Ni2Hf in Immm, #71, same cell size and shape as VNi2 by PBE -> density of states within about 0.2 eV of the Fermi energy 0.583 states/eV per atom, Fermi-surface average of vF 4.592 10⁵ m/s
rutile MoO2, -1% uniaxial deformation along [110] by PBE -> density of states within about 0.2 eV of the Fermi energy 0.293 states/eV per atom, near-EF spin polarization 66.79 %, maximum atom-resolved spin moment 1.135 μ_B, strain energy 1.466 meV/atom, stress along the uniaxial loading direction (positive for tension) -3.867 GPa
KAgVF6 in F-43m, on the lattice of KNaVF6 by PBE+U -> density of states within about 0.2 eV of the Fermi energy 0.845 states/eV per atom, near-EF spin polarization 99.85 %, maximum atom-resolved spin moment 1.162 μ_B
Mn2Al2PbSn in P4mm, on the lattice of Mn2Al2PbGe by MS2 -> density of states within about 0.2 eV of the Fermi energy 0.310 states/eV per atom, near-EF spin polarization -56.63 %, maximum atom-resolved spin moment 1.795 μ_B
ZrHfN2 in P-6m2, #187, same cell size and shape as HfTiN2 by PBEsol -> density of states within about 0.2 eV of the Fermi energy 0.226 states/eV per atom, Fermi-surface average of vF 5.292 10⁵ m/s
B2 AlRu, -1.5% (001) biaxial strain by r2SCAN -> density of states within about 0.2 eV of the Fermi energy 0.723 states/eV per atom, Fermi-surface average of vF 5.979 10⁵ m/s, strain energy 7.355 meV/atom, ⟨σ∥⟩ (tension positive) -5.802 GPa
Nb2TaC3 in P-6m2, #187, same cell size and shape as TaNb2N3 by LDA -> density of states within about 0.2 eV of the Fermi energy 0.746 states/eV per atom
BiZn3 in I4/mmm, #139, same cell size and shape as Zn3Sn by r2SCAN -> density of states within about 0.2 eV of the Fermi energy 0.273 states/eV per atom, Fermi-surface average of vF 14.62 10⁵ m/s